Simulation summary

Q: What does optB86b-vdW on r2SCAN geometries give for Pt impurity in cubic RuSi (ruthenium monosilicide) in #221 (element-rich limits at μi = μi(pure element) or where a vacancy formation energy reaches zero, other compounds neglected) (remark: the same calculation in r2SCAN missed its lab check; may not be converged with the cell's size; this route is in doubt)?
A: The equilibrium activation energy Q for diffusion via Ru vacancies in the Ru-rich limit, measured from its lowest-energy site is 4.74 eV and the equilibrium activation energy for diffusion by the Ru vacancy mechanism, relative to its most stable site (Si-rich limit) is 4.14 eV.

Q: What does RPBE on r2SCAN geometries give for K impurity in tetragonal Ru2Al3 in #139 (element-rich limits at μi = μi(pure element) or where a vacancy formation energy reaches zero, other compounds neglected) (remark: the same calculation in r2SCAN missed its lab check; may not be converged with the cell's size; this route is in doubt)?
A: The equilibrium activation energy Q for diffusion via Ru vacancies in the Ru-rich limit, measured from its lowest-energy site is 5.48 eV and the equilibrium activation energy for diffusion by the Ru vacancy mechanism, relative to its most stable site (Al-rich limit) is 2.70 eV.